{"formula": "ordered SnW0.5Mo0.5S4", "sg": "P3m1", "xc": "rVV10", "lowest optical phonon at the zone centre (negative if imaginary) [cm⁻¹]": -42.81}
{"formula": "ordered Ti0.5Zr0.5Mo2", "sg": "F-43m", "xc": "DFT-r2SCAN", "lowest optical phonon at the zone centre (negative if imaginary) [cm⁻¹]": 175.9}
{"formula": "ordered Sr0.5Ca0.5HfN2", "sg": "P4mm", "case": "biaxial ε∥ = -0.8%, (001) plane", "xc": "DFT-r2SCAN", "lowest optical phonon at the zone centre (negative if imaginary) [cm⁻¹]": -45.56, "mean electronic relative permittivity": 5.996, "long-wavelength refractive index (mean over directions)": 2.449, "birefringence (extraordinary less ordinary index)": 0.033}
{"formula": "Si4Ti3V", "sg": "Pmmm", "xc": "DFT-PBEsol", "lowest optical phonon at the zone centre (negative if imaginary) [cm⁻¹]": 87.06}
{"formula": "Cs6OPo2", "sg": "P-3m1", "xc": "DFT-r2SCAN", "lowest optical phonon at the zone centre (negative if imaginary) [cm⁻¹]": 24.26, "mean electronic relative permittivity": 4.298, "long-wavelength refractive index (mean over directions)": 2.073}
{"formula": "Au2SeTe2", "sg": "C2/m", "xc": "PET-MAD-S 1.6 (machine-learned potential)", "lowest optical phonon at the zone centre (negative if imaginary) [cm⁻¹]": -49.49}
{"formula": "Co2LiSi", "sg": "Fm-3m", "xc": "AM05", "lowest optical phonon at the zone centre (negative if imaginary) [cm⁻¹]": 260.9}
{"formula": "Al2N3Sc", "sg": "P-6m2", "xc": "DFT-r2SCAN", "lowest optical phonon at the zone centre (negative if imaginary) [cm⁻¹]": 131.2}
{"formula": "Bi2CeLi3", "sg": "P-3m1", "case": "+1.5% biaxial (10-10) strain at constant perpendicular cell length", "xc": "PET-OMat-S (machine-learned potential)", "lowest optical phonon at the zone centre (negative if imaginary) [cm⁻¹]": 58.08}
{"formula": "AuV", "sg": "P2_1/m", "xc": "DFT-r2SCAN", "lowest optical phonon at the zone centre (negative if imaginary) [cm⁻¹]": 36.02}
{"formula": "VZn5", "sg": "P2/m", "case": "in the ZrZn5 lattice", "xc": "DFT-HSE06", "lowest optical phonon at the zone centre (negative if imaginary) [cm⁻¹]": 92.77}
{"formula": "HfSe10V4", "sg": "P-3m1", "xc": "rVV10", "lowest optical phonon at the zone centre (negative if imaginary) [cm⁻¹]": 15.99}
{"formula": "MoZr5", "sg": "C2/m", "case": "biaxial ε∥ = -1.2%, (001) plane", "xc": "PET-OMat-S (machine-learned potential)", "lowest optical phonon at the zone centre (negative if imaginary) [cm⁻¹]": 59.08}
{"formula": "V4WRu", "sg": "Cmmm", "case": "-3% biaxial strain in the (001) plane", "xc": "PET-MAD-S 1.6 (machine-learned potential)", "lowest optical phonon at the zone centre (negative if imaginary) [cm⁻¹]": 162.5}
{"formula": "ordered W1.5Mo1.5Al", "sg": "Pmm2", "xc": "DFT-PBEsol", "lowest optical phonon at the zone centre (negative if imaginary) [cm⁻¹]": 126.8, "electron-phonon coupling constant λ": 0.362, "electrons' mean free path at 300 K [nm]": 6.650}
{"formula": "Al4BP5", "sg": "R3m", "xc": "PET-OMAD-S (machine-learned potential)", "lowest optical phonon at the zone centre (negative if imaginary) [cm⁻¹]": 70.51}